compound, space group, functional, enthalpy of formation [eV/atom]
dysprosium manganese carbide Dy3Mn2C6, "P6_3/m, hexagonal", DFT (PBE), -0.29
potassium lanthanum tin oxide KLaSn2O6, "P4/mmm, tetragonal", MACE-MPA-0+D3(BJ) (machine-learned potential), -2.39